Simulation summary

According to AM05, Pt2NiAg2Cu7 in Pmm2, orthorhombic has a mean density of states in a window of roughly ±0.4 eV centred on E_F of 0.462 states/eV per atom.
According to WC, InAlS3 in R-3, rhombohedral has a CBM effective mass of 0.13 m_e.